monoclinic LiGeSiN₃ [No. 8] | DFT-LDA | formation energy: -1.20 eV atom⁻¹
BaSrHf2O6 [Cmmm] | vdW-DF-cx | formation energy: -3.68 eV atom⁻¹
Rb2Sn2O3 [R-3m] | DFT-LDA | formation energy: -1.69 eV atom⁻¹
rhombohedral NaLiN₂O₆ [No. 148] | MACE-MPA-0+D3(BJ) (machine-learned potential) | formation energy: -1.19 eV atom⁻¹
orthorhombic vanadium niobium oxide (VNbO₄) [No. 51] | r²SCAN (remark: doubtful: it includes the strain energy of another functional's geometry) | formation energy: -2.71 eV atom⁻¹
SnGeBi4Te8 [C2/m], sheet, 1 layer | r²SCAN+rVV10 (remark: doubtful: it includes the strain energy of another functional's geometry) | formation energy: -0.17 eV atom⁻¹
monoclinic La₄SeSO₁₂ [No. 5] | GGA-PBEsol | formation energy: -2.64 eV atom⁻¹
monoclinic scandium indium aluminum nitride (Sc₄InAl₃N₈) [No. 10] | rev-vdW-DF2 (remark: doubtful: it includes the strain energy of another functional's geometry) | formation energy: -1.43 eV atom⁻¹
trigonal sodium titanium tungsten oxide (NaTiWO₄) [No. 156] | DFT-LDA (remark: doubtful: it includes the strain energy of another functional's geometry) | formation energy: -2.49 eV atom⁻¹
hexagonal scandium silver germanide (ScAgGe) [No. 189] | GGA-PBE (remark: doubtful: it includes the strain energy of another functional's geometry) | formation energy: -0.55 eV atom⁻¹
trigonal Sc₃In₅BAl₃N₁₂ [No. 157] | r²SCAN | formation energy: -0.86 eV atom⁻¹
orthorhombic scandium indium nitride (ScInN₂) [No. 59] | GGA-PBEsol | formation energy: -0.94 eV atom⁻¹